Simulation summary

crystal & space group & case & theory & remark & result \\
\hline
Pb$_{4}$HfZrSn$_{2}$O$_{12}$ & Amm2 & - & HSEsol & doubtful: it includes the strain energy of another functional's geometry & enthalpy of mixing ΔH$_{mix}$ from the Pmm2 end members Pb$_{2}$ZrSnO$_{6}$ and Pb$_{2}$HfSnO$_{6}$ 0.072 meV atom⁻¹ \\
PbCdTe$_{2}$ (11-20) & R-3m & 4.5 Å thick & PBE & - & EA 3.9 eV \\